First-principles data

Within RPA@r2SCAN, ordered Si0.5Ge0.5C (P-4m2, no. 115) is found to have an enthalpy of mixing ΔH_mix from the F-43m end members SiC and GeC of 4.966 meV per atom.
Within DFT (PBEsol), ordered In0.25Ga0.25Al0.5P0.5Sb0.5 (P2, no. 3) ((001) in-plane biaxial strain of +2.4%) is found to have a min. optical phonon freq. at Γ (imag. as negative) of 53.43 1/cm.
Within DFT (r2SCAN), ordered Mg0.2Cd0.4Hg0.4Se (I-4m2, no. 119) (uniaxial strain ∥ [110]: -1.2%) is found to have a strain energy of 0.301 meV per atom and an axial stress under uniaxial loading (tensile positive) of -0.276 GPa.
Within HSEsol, Hg3Al3Sb3SO2 (Cm) is found to have a calculated minimum direct band gap of 0.944 eV and a direction-averaged hole mass m_h (harmonic mean) of 0.284 m₀.